Calculated properties

InAl3AsSb3 (Amm2, no. 38), neutral Al vacancy (next to 1 As and 3 Sb), 32-atom cell, from the pure elements | DFT-r2SCAN | defect formation energy 3.26 eV
Zr12In3Ga (P4/mmm, no. 123), neutral In on the Zr site (site 2 of 5), 32-atom cell, from the pure elements | DFT-HSE06 (remark: doubtful: it includes the strain energy of another functional's geometry) | defect formation energy -0.56 eV
Y2Co3AlGe4 (P-4m2), neutral Y vacancy, 30-atom cell, from the pure elements | rVV10 (remark: doubtful: it includes the strain energy of another functional's geometry) | defect formation energy 3.59 eV
CdHg3Te4 (R3m), neutral Hg vacancy (site 1 of 3), 32-atom cell, from the pure elements | PBEsol+D3 (remark: doubtful: it includes the strain energy of another functional's geometry) | defect formation energy 2.07 eV
Hf4Ru7Si6 (Im-3m, no. 229), neutral Hf vacancy, 34-atom cell, from the pure elements | DFT-HSE06 (remark: doubtful: it includes the strain energy of another functional's geometry) | defect formation energy 5.62 eV
IrCoPbO6 (P312), neutral Pb interstitial, 27-atom cell, from the pure elements | DFT-HSE06 (remark: doubtful: it includes the strain energy of another functional's geometry) | defect formation energy -1.11 eV
Y2ZrO5 (C2/c, no. 15), neutral Zr vacancy, 32-atom cell, from the pure elements | PET-OMat-S (machine-learned potential) (remark: doubtful: the cell, or its vacuum, may be too small for this result) | defect formation energy 14.91 eV
Ba3AlSn2O9 (P-3m1), neutral Al interstitial, 30-atom cell, from the pure elements | MACE-MPA-0 (machine-learned potential) | defect formation energy -3.77 eV
In4HgTe3 (P2/c), neutral In vacancy (next to 1 Hg and 5 Te), 32-atom cell, from the pure elements | DFT-HSE06 (remark: doubtful: it includes the strain energy of another functional's geometry) | defect formation energy 0.51 eV
Sc3ZnO (Pm-3m, no. 221), neutral O vacancy, 40-atom cell, from the pure elements | DFT-PBEsol | defect formation energy 7.19 eV
Mg3Pd4Sb (R-3m, no. 166), neutral Mg vacancy (8-fold site), 32-atom cell, from the pure elements | r2SCAN+D3(BJ)-ATM | defect formation energy 2.58 eV
Mg14CuAl (P-6m2, no. 187), neutral Cu self-interstitial, 48-atom cell, from the pure elements | DFT-r2SCAN | defect formation energy 0.27 eV
In5AsSb4 (Cm, no. 8), neutral Sb vacancy (site 2 of 2), 30-atom cell, from the pure elements | SCAN (remark: doubtful: it includes the strain energy of another functional's geometry) | defect formation energy 2.52 eV
TaNbRu6 (I4/mmm), neutral Nb vacancy, 32-atom cell, from the pure elements | SevenNet-0 (machine-learned potential) | defect formation energy 3.35 eV
GaAl3As4 (P3m1, no. 156), neutral Al vacancy (site 6 of 6), 64-atom cell, from the pure elements | DFT-r2SCAN | defect formation energy 4.30 eV
AuGa5Te8 (P-42m, no. 111), neutral Te vacancy (next to 3 Ga), 28-atom cell, from the pure elements | PET-OMat-S+D3(BJ) (machine-learned potential) | defect formation energy 1.93 eV
In6P2AsSb3 (Pm, no. 6), neutral Sb vacancy (site 3 of 3), 24-atom cell, from the pure elements | PET-OMat-S (machine-learned potential) | defect formation energy 1.72 eV
Ag5Ge2O6 (P-31m, no. 162), neutral Ag vacancy (10-fold site), 39-atom cell, from the pure elements | AM05 (remark: doubtful: it includes the strain energy of another functional's geometry) | defect formation energy -0.26 eV
MgLa14Bi (P4/mmm, no. 123), neutral La vacancy (site 3 of 5), 32-atom cell, from the pure elements | DFT-r2SCAN | defect formation energy 1.26 eV
BeCdZnTe3 (P3m1, no. 156), neutral Te on the Zn site, 24-atom cell, from the pure elements | DFT-HSE06 | defect formation energy 3.11 eV
Hf2Zr4TiN7 (Cm, no. 8), neutral N vacancy (site 6 of 7), 42-atom cell, from the pure elements | BEEF-vdW (remark: doubtful: it includes the strain energy of another functional's geometry) | defect formation energy 3.19 eV
Rb2CrF5 (P4/mmm, no. 123), neutral F self-interstitial, 32-atom cell, from the pure elements | DFT-r2SCAN | defect formation energy -0.82 eV
Ba2Pt3PdZn4 (P-4m2, no. 115), neutral H at an interstitial site, 30-atom cell, from the pure elements | SevenNet-l3i5 (machine-learned potential) | defect formation energy -0.03 eV
NbCoTe2 (P3m1, no. 156), neutral Co on the Nb site, 36-atom cell, from the pure elements | rVV10 | defect formation energy 2.11 eV
ZnGa2SnO6 (P-3m1), neutral Sn-on-Ga antisite, 40-atom cell, from the pure elements | DFT (LDA) (remark: doubtful: it includes the strain energy of another functional's geometry) | defect formation energy 1.40 eV
Hf4C3Sb (P63/mmc), neutral H interstitial, 48-atom cell, from the pure elements | DFT-PBEsol | defect formation energy 0.65 eV
La3PdCu3 (Imm2), neutral Cu vacancy (next to 2 Cu), 35-atom cell, from the pure elements | vdW-DF3-opt2 (remark: doubtful: it includes the strain energy of another functional's geometry) | defect formation energy 0.98 eV
Ba3Mg2Cu2Sb4 (P-3m1), neutral Ba vacancy (9-fold site), 44-atom cell, from the pure elements | SCAN+rVV10 (remark: doubtful: it includes the strain energy of another functional's geometry) | defect formation energy 4.35 eV
MgMnCr4Se8 (F-43m, no. 216), neutral Cr vacancy, 28-atom cell, from the pure elements | PET-OMat-S (machine-learned potential) | defect formation energy 2.42 eV
Hf2Ta2WC5 (R-3m, no. 166), neutral C vacancy (next to 3 Ta and 3 W), 40-atom cell, from the pure elements | DFT-PBEsol | defect formation energy -0.40 eV
YCuZnAl2 (I4mm, no. 107), neutral Y self-interstitial, 25-atom cell, from the pure elements | DFT-r2SCAN | defect formation energy 4.79 eV
Na3AlAs2 (Ibam), neutral Al vacancy, 48-atom cell, from the pure elements | DFT-PBEsol (remark: doubtful) | defect formation energy 3.57 eV